First-principles data

Crystal	Symmetry	Theory	Remark	Enthalpy of formation [eV per atom]
Mo3RuIrPt	#38	r²SCAN	-	-0.13
In2Al4P3Sb3	P-4m2	GGA-PBEsol	-	-0.21
La$_{6}$BiSbO$_{6}$	Cm	optPBE-vdW	doubtful: it includes the strain energy of another functional's geometry	-3.01
ordered Al$_{0.8}$Ga$_{0.2}$Sb	I-4	LDA	-	-0.15
V$_{2}$GaS$_{4}$	I4$_{1}$/amd	GGA-PBEsol	-	-0.87
AuNCO	R-3	LDA	doubtful: it includes the strain energy of another functional's geometry	0.39
Nb$_{8}$Si	I4/mmm	GGA-PBEsol	-	-0.13
La$_{2}$Rh$_{3}$Hg	R-3m	GGA-PBEsol	-	-0.57
Ti6CuGa2	P-62m	GGA-PBEsol	-	-0.28
SrCa$_{4}$MgO$_{6}$	C2/m	SevenNet-0+D3(BJ) (machine-learned potential)	-	-2.98
Al$_{3}$BP$_{3}$Sb	Amm2	GGA-PBEsol	-	-0.27
WMn$_{2}$AlB$_{4}$	Pmmm	MACE-MPA-0 (machine-learned potential)	-	-0.39